DFT results

With HSE06, we obtain for a free-standing 2D crystal of Zr2S2TeSe a theoretical band gap of 0.53 eV.

With PBEsol, we obtain for the (0001) surface of W2Mo5 (R-3m) (19.0 Å film) a surface energy γ of 3.43 J m⁻².

With LDA, we obtain for the (010) facet of Sc3AlN4 (C2/m, no. 12) (6.2 Å thick film) an IP of 3.81 eV.

Experiment gives BaSe (cubic, Fm-3m) an electron affinity of 0.95 eV (298 K). Calculations on the (110) surface of rock-salt BaSe (Fm-3m) (9.4 Å film) with r2SCAN yield an electron affinity (EA) of 1.79 eV.